DFT results

| Compound | Space group | Case | Method | Remark | Result |
|---|---|---|---|---|---|
| PtPd3Bi8 | R-3 | - | hybrid DFT (HSE06) | - | density of states within about 0.4 eV of the Fermi level 0.362 states/eV per atom |
| tetragonal stannous oxide | - | cobalt substitutional on tin, 1 of 16 replaced | rVV10 | doubtful: the run may have ended in a false, metastable or unconverged electronic or spin state | density of states within about 0.4 eV of the Fermi level 0.110 states/eV per atom; spin polarisation near the Fermi level -81.57 %; net spin moment of the cell 1.005 μB; largest spin moment on one atom 0.870 μB |
| Zr3TiN | R-3m | oxygen substitutional on nitrogen, 1 of 7 replaced | hybrid DFT (HSE06) | - | density of states within about 0.4 eV of the Fermi level 0.714 states/eV per atom |
| Nb3V2C2N3 | P3m1 | neutral nitrogen vacancy (next to 6 Nb), cell size N_atoms = 40 | HISS | - | density of states within about 0.4 eV of the Fermi level 0.362 states/eV per atom |
| NbAu | Cmme | - | GAM | - | density of states within about 0.4 eV of the Fermi level 0.675 states/eV per atom |
| MAX-phase Ta2GaC | - | manganese substitutional on tantalum, 1 of 16 replaced | r²SCAN+rVV10 | - | density of states within about 0.4 eV of the Fermi level 0.330 states/eV per atom; spin polarisation near the Fermi level 2.05 %; net spin moment of the cell 3.59 μB; largest spin moment on one atom 3.379 μB |
| SrAuP | P-6m2 | - | rev-vdW-DF2 | - | density of states within about 0.4 eV of the Fermi level 0.186 states/eV per atom |
| Ga7AlN6P2 | P3m1 | neutral phosphorus vacancy (next to 4 Ga), cell size N_atoms = 48 | hybrid DFT (HSE06) | - | density of states within about 0.4 eV of the Fermi level 0.079 states/eV per atom |
| Nb3B2 | P4/mbm | gold substitutional on niobium (6-fold site), 1 of 18 replaced | hybrid DFT (HSE06) | - | density of states within about 0.4 eV of the Fermi level 0.280 states/eV per atom |
| Zr3Ti3Ge2P | P-62m | neutral titanium vacancy, cell size N_atoms = 27 | hybrid DFT (HSE06) | - | density of states within about 0.4 eV of the Fermi level 0.504 states/eV per atom |
| Ti2PtSi2 | P4/mbm | - | GAM | - | density of states within about 0.4 eV of the Fermi level 0.582 states/eV per atom |
| Ti5MnIr6 | Immm | Zr substituting for Ti (next to 8 Ir), 1 in 10 | hybrid DFT (HSE06) | - | density of states within about 0.4 eV of the Fermi level 0.348 states/eV per atom; spin polarisation near the Fermi level 0.41 %; net spin moment of the cell 6.882 μB; largest spin moment on one atom 4.152 μB |
| Ti4Al3 | Cmmm | silicon substitutional on aluminum, 1 of 12 replaced | vdW-DF-C09 | - | density of states within about 0.4 eV of the Fermi level 0.667 states/eV per atom |
| Mg5Ni | P-62m | Pt substituting for Ni, 1 in 6 | DFT-LDA | - | density of states within about 0.4 eV of the Fermi level 0.421 states/eV per atom |
| NbMoSSe3 | Pmm2 | neutral molybdenum-on-niobium antisite (next to 6 Se), cell size N_atoms = 24 | r²SCAN+D3(BJ) | - | density of states within about 0.4 eV of the Fermi level 0.420 states/eV per atom |
| NiAs-type SnCu | P63/mmc | Au substituting for Sn, 1 in 16 | hybrid DFT (HSE06) | - | density of states within about 0.4 eV of the Fermi level 0.263 states/eV per atom |